According to r²SCAN+rVV10 with HSE06 band edges, F on Se's site in BiIn2Se4 in P4/nnc (in the growth that favours it most) has a formation energy E_f of the defect with charge +1 for a Fermi level at the top of the valence band of -0.19 eV and a formation energy E_f of the defect with charge -1 for a Fermi level at the top of the valence band of 2.71 eV.